First-principles data

HISS gives oxygen interstitial near the heterointerface of an amorphous HfO$_{2}$ film on amorphous Al$_{2}$O$_{3}$ (interface 2, 3.2 Å into a-HfO$_{2}$, bonds to 1 Al + 1 Hf + 1 O (q = +2) and to 1 Al + 2 Hf (q = -2)) (remark: one site in one model; shallow levels aren't counted; includes a wider rearrangement of the stack; its depth differs with its charge) a stable charge state at the a-HfO$_{2}$ VBM of 2 e and a stable charge state at the CBM of amorphous HfO$_{2}$ of -2 e. HISS predicts that a regular O atom (as a self-trapping site) near the interface of amorphous HfO2 on amorphous SiO2 (layer: amorphous HfO$_{2}$, distance from interface 2: 0.6 Å, bonded atoms: 1 Hf + 1 Si) (remark: one site in one model; shallow levels aren't counted) has a stable charge state at the a-HfO$_{2}$ VBM of 1 e and a stable charge state at the CBM of amorphous HfO$_{2}$ of 0.00 e.